[r2SCAN+rVV10//rev-vdW-DF2] H-transfer step from adsorbed COOH to the Ru(10-11) surface, COOH* → CO2* + H* (remark: the same calculation in rev-vdW-DF2 missed its lab check): activation barrier from the adsorbed reactant = 0.89 eV